Simulation summary

crystal  symmetry  theory  result
orthorhombic YPd5Au2  Pbam, #55  r2SCAN  N_4d(EF) of Y in states/(eV·Y atom) 0.21; N_4d(EF) of Pd in states/(eV·Pd atom) 0.23; N_5d(EF) of Au in states/(eV·Au atom) 0.059
orthorhombic ordered Ba0.5Sr0.5Si  Pmc2_1, #26  r2SCAN  N_5d(EF) of Ba in states/(eV·Ba atom) 0.27; N_4d(EF) of Sr in states/(eV·Sr atom) 0.22; N_3p(EF) of Si in states/(eV·Si atom) 0.095
cubic CuIr2S4  -  r2SCAN  N_3d(EF) of Cu in states/(eV·Cu atom) 0.52; N_5d(EF) of Ir in states/(eV·Ir atom) 0.69; N_3p(EF) of S in states/(eV·S atom) 0.47
monoclinic Ba2Cd3In  Cm, #8  r2SCAN  N_5d(EF) of Ba in states/(eV·Ba atom) 0.81; N_4d(EF) of Cd in states/(eV·Cd atom) 0.006; N_5s(EF) of In in states/(eV·In atom) 0.032; N_5p(EF) of In in states/(eV·In atom) 0.84
tetragonal BaAg2In2  I4/mmm, #139  r2SCAN  N_5d(EF) of Ba in states/(eV·Ba atom) 0.60; N_4d(EF) of Ag in states/(eV·Ag atom) 0.047; N_5s(EF) of In in states/(eV·In atom) 0.059; N_5p(EF) of In in states/(eV·In atom) 0.58
orthorhombic Zr3MnB7  Cmcm, #63  r2SCAN  N_4d(EF) of Zr in states/(eV·Zr atom) 0.35; N_3d(EF) of Mn in states/(eV·Mn atom) 0.71; N_2p(EF) of B in states/(eV·B atom) 0.070
Au2Al2Bi  I4/mmm  r2SCAN  N_5d(EF) of Au in states/(eV·Au atom) 0.080; N_3p(EF) of Al in states/(eV·Al atom) 0.25; N_6s(EF) of Bi in states/(eV·Bi atom) 0.022; N_6p(EF) of Bi in states/(eV·Bi atom) 0.40
Sc4RhPdCu2  R-3m  r2SCAN  N_3d(EF) of Sc in states/(eV·Sc atom) 0.65; N_4d(EF) of Rh in states/(eV·Rh atom) 0.21; N_4d(EF) of Pd in states/(eV·Pd atom) 0.15; N_3d(EF) of Cu in states/(eV·Cu atom) 0.11
monoclinic Ba3La2PuTe6  C2/m, #12  r²SCAN+rVV10  N_5d(EF) of Ba in states/(eV·Ba atom) 0.48; N_5d(EF) of La in states/(eV·La atom) 1.04; N_4f(EF) of La in states/(eV·La atom) 0.15; N_6d(EF) of Pu in states/(eV·Pu atom) 0.44; N_5f(EF) of Pu in states/(eV·Pu atom) 1.35; N_5s(EF) of Te in states/(eV·Te atom) 0.002
rhombohedral Ni3Ga2Al2  R-3m, #166  r2SCAN  N_3d(EF) of Ni in states/(eV·Ni atom) 0.45; N_4s(EF) of Ga in states/(eV·Ga atom) 0.069; N_4p(EF) of Ga in states/(eV·Ga atom) 0.23; N_3p(EF) of Al in states/(eV·Al atom) 0.26
monoclinic MgAu5  C2/m, #12  r2SCAN  N_5d(EF) of Au in states/(eV·Au atom) 0.084
orthorhombic VRh3  Pmmn, #59  r2SCAN  N_3d(EF) of V in states/(eV·V atom) 0.84; N_4d(EF) of Rh in states/(eV·Rh atom) 0.75
tetragonal Sr2ZnBiN  P4/mmm, #123  r2SCAN  N_4d(EF) of Sr in states/(eV·Sr atom) 0.11; N_3d(EF) of Zn in states/(eV·Zn atom) 0.006; N_6s(EF) of Bi in states/(eV·Bi atom) 0.007; N_6p(EF) of Bi in states/(eV·Bi atom) 0.31; N_2p(EF) of N in states/(eV·N atom) 0.033
tetragonal ordered MnRh2Ga0.5Al0.5  P4/mmm, #123  r2SCAN  N_3d(EF) of Mn in states/(eV·Mn atom) 0.29; N_4d(EF) of Rh in states/(eV·Rh atom) 0.66; N_4s(EF) of Ga in states/(eV·Ga atom) 0.028; N_4p(EF) of Ga in states/(eV·Ga atom) 0.14; N_3p(EF) of Al in states/(eV·Al atom) 0.13
Au2AlTe3  Cc  r²SCAN+rVV10  N_5d(EF) of Au in states/(eV·Au atom) 0.29; N_3p(EF) of Al in states/(eV·Al atom) 0.065; N_5s(EF) of Te in states/(eV·Te atom) 0.011; N_5p(EF) of Te in states/(eV·Te atom) 0.57
monoclinic AgCuSe2  C2/m, #12  r2SCAN  N_4d(EF) of Ag in states/(eV·Ag atom) 0.090; N_3d(EF) of Cu in states/(eV·Cu atom) 0.12; N_4p(EF) of Se in states/(eV·Se atom) 0.33
LaAu6Ga4  P-6m2  r2SCAN  N_5d(EF) of La in states/(eV·La atom) 0.85; N_4f(EF) of La in states/(eV·La atom) 0.089; N_5d(EF) of Au in states/(eV·Au atom) 0.10; N_4s(EF) of Ga in states/(eV·Ga atom) 0.074; N_4p(EF) of Ga in states/(eV·Ga atom) 0.36
orthorhombic BiCuS  Pnma, #62  r2SCAN  N_6s(EF) of Bi in states/(eV·Bi atom) 0.001; N_6p(EF) of Bi in states/(eV·Bi atom) 0.035; N_3d(EF) of Cu in states/(eV·Cu atom) 0.019; N_3p(EF) of S in states/(eV·S atom) 0.029
hexagonal Zr  P6_3/mmc, #194  r2SCAN  N_4d(EF) of Zr in states/(eV·Zr atom) 1.27
orthorhombic Mg3Pd2Cu  Cmmm, #65  r2SCAN  N_4d(EF) of Pd in states/(eV·Pd atom) 0.17; N_3d(EF) of Cu in states/(eV·Cu atom) 0.061
tetragonal Mg2Rh5InSi2  P4/mbm, #127  r2SCAN  N_4d(EF) of Rh in states/(eV·Rh atom) 0.35; N_5s(EF) of In in states/(eV·In atom) 0.024; N_5p(EF) of In in states/(eV·In atom) 0.31; N_3p(EF) of Si in states/(eV·Si atom) 0.17
tetragonal La5Si2Sb  I4/mcm, #140  r2SCAN  N_5d(EF) of La in states/(eV·La atom) 0.81; N_4f(EF) of La in states/(eV·La atom) 0.076; N_3p(EF) of Si in states/(eV·Si atom) 0.15; N_5s(EF) of Sb in states/(eV·Sb atom) 0.022; N_5p(EF) of Sb in states/(eV·Sb atom) 0.12
La2PdGa3  P63/mmc  r2SCAN  N_5d(EF) of La in states/(eV·La atom) 0.64; N_4f(EF) of La in states/(eV·La atom) 0.078; N_4d(EF) of Pd in states/(eV·Pd atom) 0.22; N_4s(EF) of Ga in states/(eV·Ga atom) 0.044; N_4p(EF) of Ga in states/(eV·Ga atom) 0.24
orthorhombic CrFeRh2  Pmmm, #47  r2SCAN  N_3d(EF) of Cr in states/(eV·Cr atom) 0.58; N_3d(EF) of Fe in states/(eV·Fe atom) 0.42; N_4d(EF) of Rh in states/(eV·Rh atom) 0.49